DD-PBE0 on HSE06 geometries predicts that the Ga-H pair (Ga_Sn–H_i) in cassiterite (SnO2) (charge +1, spin 1/2, about C1 symmetry, nucleus: Sn with 6 O at 2.06 to 2.07 Å, 4.77 Å from the atom with the most spin) (remark: the isotropic part lacks core polarization) has an a_iso(¹¹⁹Sn) of 13.8 MHz and a ¹¹⁹Sn dipolar hyperfine coupling T (A∥ = a_iso + 2T) of -0.83 MHz.